First-principles data

Within r²SCAN, Ga3ZrY [#71] is found to have an incompressibility of 91 GPa.
BaGa2GeS6 [P1] was studied in r2SCAN+rVV10, where its incompressibility equals 40 GPa.
Within r²SCAN, NiZr6Sb2 [#189] is found to have an incompressibility of 121 GPa.
K5Sb2P2 [C2/m] was studied in r²SCAN, where its incompressibility equals 17 GPa.